Calculated properties

Task: estimate the HSE result for interstitial Ag in HfZrO4 (space group P-1) (an ordered alloy) (remark: a further charge may be stable; a lower state may be missing; the carriers may be the host's own; this method missed its lab check).
Answer: highest stable defect charge state 3 e